* Ba2AlNbO6 (barium aluminum niobate) (space group Fm-3m, No. 225), +2.4% uniaxial strain along [111], other dimensions held: DSH theoretical band gap 5.48 eV
* β-niobium subcarbide: PET-OMAD-S (machine-learned potential) volume 13.8 Å³/atom
* SnBa4SiTe8 (space group Pm, No. 6): r2SCAN meta-GGA energy of formation -1.28 eV/atom
* InZrHf (space group P4/nmm, No. 129), -3.6% biaxial strain in the (110) plane, other dimensions held: DFT (PBEsol) lowest optical phonon at the zone centre (negative if imaginary) 70.55 cm⁻¹
* Zr2Al (space group Amm2): PET-OMat-S (machine-learned potential) volume 21.1 Å³/atom
* InZnCsBr2Cl4 (space group C2, No. 5): r2SCAN meta-GGA (remark: doubtful) hole mass (harmonic mean over directions) 2.703 m_e
* In4NSb3 (space group P3m1, No. 156): DFT (PBEsol) lowest optical phonon at the zone centre (negative if imaginary) 23.11 cm⁻¹
* In2PAs (space group P3m1, No. 156): DFT (PBEsol) volume 26.7 Å³/atom
* Al2Ga2As3Sb (space group C2, No. 5), -2% biaxial strain in the (001) plane: DFT (PBEsol) theoretical band gap 0.74 eV
* InGa3P2As2 (space group P-4m2): PET-OMAD-S (machine-learned potential) volume 22.6 Å³/atom
* Zr2HfGeO8 (space group Cmm2, No. 35): r2SCAN meta-GGA volume 11.9 Å³/atom
* Ga2Sc6N (space group Fm-3m, No. 225): HSE06 hybrid DFT (remark: doubtful: it includes the strain energy of another functional's geometry) energy of formation -0.82 eV/atom
* Fe5Mn (space group F-43m, No. 216), at 5 GPa: HSE06 hybrid DFT (remark: doubtful: the run may have ended in a false, metastable or unconverged electronic or spin state) lowest optical phonon at the zone centre (negative if imaginary) -128.8 cm⁻¹
* pyrite-type GeN2, at 20 GPa: r2SCAN meta-GGA (remark: without LO-TO splitting) top optical phonon 1052 cm-1
* BeZn3S4 (space group R3m), +2.4% uniaxial strain along [1-100], other dimensions held: r2SCAN meta-GGA energy relative to the unstrained cell 4.426 meV/atom, uniaxial stress, positive in tension 3.162 GPa
* CuPtNiAl3 (space group P4mm): M06-SX theoretical band gap 0.00 eV